Simulation summary

Nb3Pt8W in Immm; hybrid DFT (HSE06); theoretical band gap 0.0 eV
ordered Mg0.5Zn0.5Ge0.5Si0.5As2 in I-4; r2SCANh; theoretical band gap 1.8 eV
HfRh in P4/mmm, on the lattice of NbRh; DFT (PBEsol); theoretical band gap 0.0 eV [observed: unstrained HfRh (phase not stated): band gap = 0 eV (a metal, no gap)]
Mn3TiV6Zr2 in Immm, [001] axis strained uniaxially by +0.5%; hybrid DFT (HSE06); theoretical band gap 0.0 eV